Task: estimate the RPBE//rev-vdW-DF2 result for SiH3N(CH3)2 adsorbed on Si-terminated MnP-type RhSi(011) (axes b < a < c) precovered with 3.8 PF3 per nm² (1.58 nm² cell) (remark: the same calculation in rev-vdW-DF2 missed its lab check on clean surfaces; the layer rearranges into a higher form than its reference, and a lower one may exist; an adsorbed state may be short-lived; it may split as it lands).
Answer: ΔE_ads (negative for stable adsorption) 0.99 eV and change in adsorbate binding energy from the clean surface (positive = weakened, negative = strengthened) 1.60 eV

Q: What does optB88-vdW//rev-vdW-DF2 give for chd adsorbed on Ru(0001) precovered with 1.3 PhEt per nm² (1.59 nm² cell, PhEt: ethylbenzene, chd: 1,3-cyclohexadiene) (remark: the same calculation in rev-vdW-DF2 missed its lab check on clean surfaces)?
A: The ΔE_ads (negative for stable adsorption) is -1.92 eV.

Task: estimate the rev-vdW-DF2 result for SiH2I2 on δ-Ni2Si(100) in the b < a < c setting, Ni-terminated, precovered with I (5.7 nm⁻²) (1.05 nm² cell) (remark: this method missed its lab check on clean surfaces; an adsorbed state may be short-lived).
Answer: ΔE_ads (negative for stable adsorption) -1.13 eV

Q: What does r²SCAN+rVV10//rev-vdW-DF2 give for CH3C(CH2)CH3 adsorbed on Al/Cu-terminated θ-CuAl2(101) (remark: the same calculation in rev-vdW-DF2 missed its lab check)?
A: The ΔE_ads (negative for stable adsorption) is -0.57 eV and the E_form using CH4 gas and H2 gas as references is 3.13 eV.

Task: estimate the vdW-DF2 result for the MeOH adsorbate on a clean TaC(100) surface (coverage 0.78 per nm², intact) (remark: the same calculation in r2SCAN+rVV10 missed its lab check).
Answer: binding energy to the surface (negative if bound) -0.76 eV

Task: estimate the rev-vdW-DF2 result for an adsorbed Br atom on the Si-terminated Mo3Si(110) surface precovered with 11.8 O atoms/nm² (1.35 nm² cell) (remark: this method missed its lab check on clean surfaces; the surface itself rearranges; the layer has a lower arrangement that the search missed).
Answer: ΔE_ads (negative for stable adsorption) -2.80 eV

Task: estimate the rev-vdW-DF2 result for Rh(acac)(CO)2 on Al-covered Rh(111) at 11.4 Al per nm² (1.57 nm² cell, acac: acetylacetonate) (remark: this method missed its lab check on clean surfaces; the surface itself rearranges; a bond is so stretched that an adsorbate may be little more than its pieces; it may split as it lands; the layer has a lower arrangement that the search missed; the search may have missed a lower arrangement of the layer).
Answer: ΔE_ads (negative for stable adsorption) -4.15 eV

Q: What does optB88-vdW//rev-vdW-DF2 give for H2O2 adsorbed on Ir(111) precovered with 7.8 Cl per nm² (1.03 nm² cell) (remark: the same calculation in rev-vdW-DF2 missed its lab check on clean surfaces; the layer rearranges into a higher form than its reference, and a lower one may exist; the search may have missed a lower arrangement of the layer)?
A: The ΔE_ads (negative for stable adsorption) is -0.66 eV and the change in adsorbate binding energy from the clean surface (positive = weakened, negative = strengthened) is 0.00 eV.

Q: What does optB88-vdW//rev-vdW-DF2 give for SiCl3CH3 adsorbed on the Co/Si termination of CoSi2(110) (remark: the same calculation in rev-vdW-DF2 missed its lab check)?
A: The ΔE_ads (negative for stable adsorption) is -0.59 eV and the formation energy (gas-phase reference states: CH4, SiH4, HCl, H2) is -3.05 eV.

Q: What does rev-vdW-DF2//r²SCAN+rVV10 give for SiH3(NMe2) adsorbed on bare Si(111), with adatoms and rest atoms (2×2) (coverage 0.65 per nm², intact) (remark: the same calculation in r2SCAN+rVV10 missed its lab check; at best metastable, as a reacted form is lower in r2SCAN+rVV10)?
A: The binding energy to the surface (negative if bound) is -1.10 eV.

Q: What does rev-vdW-DF2 give for C2H2/D0_23-ZrAl3(110) (Al-terminated) (remark: this method missed its lab check)?
A: The ΔE_ads (negative for stable adsorption) is -2.53 eV and the E_form using CH4 gas and H2 gas as references is 1.98 eV.

Q: What does ωB97M-V//r²SCAN+rVV10 give for AlMe2(OiPr) adsorbed on Ge(100)-(2×1), with one OH and one H on each dimer, and every OH on the same side of the row (coverage 0.78 per nm², intact) (remark: not checked against measurements; counts from the monomer, though the vapour can be largely dimers)?
A: The binding energy to the surface (negative if bound) is -1.97 eV.

Task: estimate the r²SCAN+rVV10 result for InMe3 adsorbed on α-cristobalite SiO2(101) with 4.9 OCH3 per nm² (coverage 0.61 per nm², intact) (remark: not checked against measurements; at best metastable, as a reacted form is lower in r2SCAN+rVV10).
Answer: binding energy to the surface (negative if bound) -0.78 eV

Task: estimate the optB88-vdW//rev-vdW-DF2 result for SiHCl3_ad on the Si termination of tetragonal MoSi2(112) already bearing Cl adatoms at an areal density of 8.1 nm⁻² (1.24 nm² cell) (remark: the same calculation in rev-vdW-DF2 missed its lab check on clean surfaces; the surface itself rearranges; the layer has a lower arrangement that the search missed; may include a further rebuilding of the surface).
Answer: ΔE_ads (negative for stable adsorption) -0.55 eV and change in adsorbate binding energy from the clean surface (positive = weakened, negative = strengthened) -0.04 eV

Task: estimate the HSE06-D3//r²SCAN+rVV10 result for pyridine adsorbed on GaN(0001), with three F for every four top Ga atoms (coverage 0.95 per nm², intact) (remark: not checked against measurements; the slab has an unscreened polarization field; a bond of the surface opens).
Answer: binding energy to the surface (negative if bound) -2.19 eV

Q: What does rev-vdW-DF2 give for H2O adsorbed on Mo(321) precovered with 3.0 (CH3)3CN per nm² (1.67 nm² cell) (remark: this method missed its lab check on clean surfaces; the layer rearranges into a lower form than its reference; the search may have missed a lower arrangement of the layer)?
A: The ΔE_ads (negative for stable adsorption) is -0.77 eV.

Q: What does r²SCAN+rVV10 give for O2 adsorbed on GaAs(110), with one OH on each top Ga and one H on each top As (coverage 0.74 per nm², intact) (remark: not checked against measurements; the surface is metastable, as it has a lower form; a bond of the surface opens)?
A: The binding energy to the surface (negative if bound) is -0.55 eV.

Q: What does rev-vdW-DF2//r²SCAN+rVV10 give for diethylzinc (DEZ) adsorbed on the bare NiO(100) surface (coverage 0.73 per nm², intact) (remark: not checked against measurements; no Hubbard U)?
A: The binding energy to the surface (negative if bound) is -1.04 eV.

Task: estimate the r²SCAN+rVV10//rev-vdW-DF2 result for AlCl3 adsorbed on Al-terminated RuAl(100) precovered with 1.9 tmm per nm² (1.07 nm² cell, tmm: trimethylenemethane) (remark: the same calculation in rev-vdW-DF2 missed its lab check on clean surfaces).
Answer: ΔE_ads (negative for stable adsorption) -2.72 eV and change in adsorbate binding energy from the clean surface (positive = weakened, negative = strengthened) -0.06 eV

Task: estimate the rev-vdW-DF2 result for AlI3 adsorbed on Al-terminated Al3Ta(110) precovered with 8.6 CH3O per nm² (1.4 nm² cell) (remark: this method missed its lab check on clean surfaces; an adsorbed state may be short-lived; the layer has a lower arrangement that the search missed).
Answer: ΔE_ads (negative for stable adsorption) -0.59 eV

Q: What does r²SCAN+rVV10//rev-vdW-DF2 give for AlH(CH3)2 adsorbed on Al/Ir-terminated IrAl(110) precovered with 9.8 F per nm² (1.02 nm² cell) (remark: the same calculation in rev-vdW-DF2 missed its lab check on clean surfaces; the surface itself rearranges; the layer rearranges into a higher form than its reference, and a lower one may exist; an adsorbed state may be short-lived; it may split as it lands; the layer has a lower arrangement that the search missed; the search may have missed a lower arrangement of the layer; may include a further rebuilding of the surface)?
A: The ΔE_ads (negative for stable adsorption) is -4.69 eV.

Task: estimate the ωB97M-V//r²SCAN+rVV10 result for SiMe3(NMe2) adsorbed on bare rutile GeO2(110) (coverage 0.93 per nm², intact) (remark: not checked against measurements; depends on the slab's thickness; at best metastable, as a reacted form is lower in r2SCAN+rVV10).
Answer: binding energy to the surface (negative if bound) -1.43 eV

Task: estimate the r²SCAN+rVV10 result for CH4 on fluorinated cubic bixbyite In2O3(111) at 10.1 F nm⁻² (coverage 0.56 per nm², intact) (remark: not checked against measurements; one of several forms of this termination).
Answer: binding energy to the surface (negative if bound) -0.31 eV

Q: What does optB88-vdW//rev-vdW-DF2 give for C2H4 on Al/Rh-terminated RhAl(110) with 11.9 preadsorbed Al atoms/nm² (1.01 nm² cell) (remark: the same calculation in rev-vdW-DF2 missed its lab check on clean surfaces)?
A: The ΔE_ads (negative for stable adsorption) is -1.04 eV and the change in adsorbate binding energy from the clean surface (positive = weakened, negative = strengthened) is -0.01 eV.